MoCo2 (Fd-3m, cubic) | WC | magnetization M 0.33 Bohr magnetons per atom